When Hg3SbI3 [No. 6] is calculated with r²SCAN+rVV10 shifted to the HSE06 gap, the refractive index in the long-wavelength limit is 2.90, the ε_inf is 8.43, the refractive index n (λ = 589 nm) is 3.05, the optical anisotropy Δn in the long-wavelength limit is 0.382, the Δn at 589 nm is 0.531 and the lowest photon energy with direct absorption coefficient α_dir ≥ 1 μm⁻¹ is 1.08 eV.

When Sr2La2MgMnO8 [No. 123] is calculated with r²SCAN+U shifted to the HSE06 gap, the refractive index in the long-wavelength limit is 2.18, the ε_inf is 4.76, the refractive index n (λ = 589 nm) is 2.34, the optical anisotropy Δn in the long-wavelength limit is 0.048, the Δn at 589 nm is 0.023 and the lowest photon energy with direct absorption coefficient α_dir ≥ 1 μm⁻¹ is 2.35 eV.

When defect chalcopyrite zinc thiogallate is calculated with r²SCAN shifted to the HSE06 gap, the refractive index in the long-wavelength limit is 2.33, the ε_inf is 5.45, the refractive index n (λ = 589 nm) is 2.43, the optical anisotropy Δn in the long-wavelength limit is 0.005, the Δn at 589 nm is 0.008 and the Abbe number is 18.

When molybdenum difluoride dioxide [No. 26] is calculated with r²SCAN+rVV10 shifted to the HSE06 gap, the refractive index in the long-wavelength limit is 1.73, the ε_inf is 2.98, the refractive index n (λ = 589 nm) is 1.77, the optical anisotropy Δn in the long-wavelength limit is 0.184, the Δn at 589 nm is 0.209 and the Abbe number is 24.

When Cs6AuH3Br2 [No. 12] is calculated with r²SCAN+rVV10 shifted to the HSE06 gap, the refractive index in the long-wavelength limit is 1.77, the ε_inf is 3.12, the refractive index n (λ = 589 nm) is 1.84, the optical anisotropy Δn in the long-wavelength limit is 0.015, the Δn at 589 nm is 0.022 and the Abbe number is 14.

We ran r²SCAN shifted to the HSE06 gap on BiAlO3 [No. 54] and found that its refractive index in the long-wavelength limit is 2.07, its ε_inf is 4.30, its refractive index n (λ = 589 nm) is 2.13, its optical anisotropy Δn in the long-wavelength limit is 0.054, its Δn at 589 nm is 0.066 and its Abbe number is 26.

We ran r²SCAN+U shifted to the HSE06 gap on Ca5Co2Sc2O12 [No. 5] and found that its refractive index in the long-wavelength limit is 2.11, its ε_inf is 4.47, its refractive index n (λ = 589 nm) is 2.22, its optical anisotropy Δn in the long-wavelength limit is 0.171, its Δn at 589 nm is 0.201 and its Abbe number is 13.

When SrCF [C2/m] is calculated with r²SCAN shifted to the HSE06 gap, the refractive index in the long-wavelength limit is 1.67, the ε_inf is 2.80, the refractive index n (λ = 589 nm) is 1.70, the optical anisotropy Δn in the long-wavelength limit is 0.155, the Δn at 589 nm is 0.172 and the Abbe number is 39.

When cobalt niobate [No. 136] is calculated with r²SCAN+U shifted to the HSE06 gap, the refractive index in the long-wavelength limit is 2.38, the ε_inf is 5.67, the refractive index n (λ = 589 nm) is 2.51, the optical anisotropy Δn in the long-wavelength limit is 0.069, the Δn at 589 nm is 0.059 and the Abbe number is 14.

We ran r²SCAN+rVV10 shifted to the HSE06 gap on Al2SiTe [No. 122] and found that its refractive index in the long-wavelength limit is 3.07, its ε_inf is 9.39, its refractive index n (λ = 589 nm) is 3.50, its optical anisotropy Δn in the long-wavelength limit is 0.021, its Δn at 589 nm is 0.009 and its lowest photon energy with direct absorption coefficient α_dir ≥ 1 μm⁻¹ is 2.53 eV.

When Mg2MnBr6 [No. 162] is calculated with r²SCAN+U+rVV10 shifted to the HSE06 gap, the refractive index in the long-wavelength limit is 1.87, the ε_inf is 3.48, the refractive index n (λ = 589 nm) is 1.90, the optical anisotropy Δn in the long-wavelength limit is 0.032, the Δn at 589 nm is 0.034 and the Abbe number is 36.

We ran r²SCAN shifted to the HSE06 gap on KCoAu3(CN)6 [No. 149] and found that its refractive index in the long-wavelength limit is 1.91, its ε_inf is 3.64, its refractive index n (λ = 589 nm) is 1.98, its optical anisotropy Δn in the long-wavelength limit is 0.108, its Δn at 589 nm is 0.084 and its Abbe number is 15.